1. cubic yttrium(III) oxide (space group Ia-3), Ca(Y)–Ge(Y), charge state 0, at the Y site coordinated by 6 O at 2.25–2.33 Å: r²SCAN (remark: such values missed their lab check, which had only other elements) initial-state Y 3d binding-energy shift from the perfect crystal (one atom 4.0 Å from the defect's centre) -0.06 eV, initial-state Y 3d binding-energy shift from the perfect crystal (one atom 4.7 Å from the defect's centre) -0.09 eV, initial-state Y 3d binding-energy shift from the perfect crystal (one atom 4.9 Å from the defect's centre) -0.19 eV, initial-state Y 3d binding-energy shift from the perfect crystal (one atom 6.0 Å from the defect's centre) 0.35 eV